[r²SCAN+rVV10] α-cristobalite SiO2(101) with 4.9 single silanols per nm², reaction O-H* + Si(OMe)4 → O-Si(OMe)3* + MeOH (first ligand exchange), 1.63 nm² cell: highest occupied level of the slab relative to the vacuum level after the reaction and removal of any gaseous product = -7.29 eV, E_LUMO of the reacted slab vs. vacuum (any gas-phase product removed) = -1.00 eV, change in outward dipole moment per cell from the pre-reaction to the post-reaction surface (any gaseous product removed) = 0.55 e Å
[r²SCAN+rVV10] bare (010) surface of β-Ga₂O₃, etch step *OH + *OH → *O + H2O(g) (H2O forming from OH and a neighbouring OH; once the site has reacted with 2 HCl), 1.37 nm² cell (remark: the surface is metastable, as it has a lower form): highest occupied energy level of the slab relative to vacuum after the reaction step and removal of any gaseous product = -6.39 eV, E_LUMO − E_vac of the slab (after the step, any gaseous product desorbed) = -4.53 eV, change in outward dipole moment per cell after the reaction step and removal of any gaseous product, relative to the surface before the step = -0.13 e Å
[r²SCAN+rVV10] hydroxylated m-HfO₂(1̄11) with 2.3 terminal and 2.3 bridging OH per nm², reaction O-H* + BCl3 → O-BCl2* + HCl (first ligand exchange), 1.31 nm² cell: pre-reaction HOMO level of the slab relative to E_vac = -7.02 eV, pre-reaction slab LUMO (vs. vacuum) = -2.18 eV, highest occupied level of the slab relative to the vacuum level after the reaction and removal of any gaseous product = -7.27 eV, E_LUMO of the reacted slab vs. vacuum (any gas-phase product removed) = -2.46 eV
[r²SCAN+rVV10] otherwise bare Si(001)-2×1, reaction CH3* + H* → CH4(g) (recombinative desorption) at facing atoms of two dimer rows (Si-CH3 and Ge-H), 2.36 nm² cell (remark: a bare dimer is flat rather than buckled in some state; its k-points omit Γ, so the gap may be too wide): pre-reaction HOMO level of the slab relative to E_vac = -5.10 eV, pre-reaction slab LUMO (vs. vacuum) = -4.50 eV, highest occupied level of the slab relative to the vacuum level after the reaction and removal of any gaseous product = -5.34 eV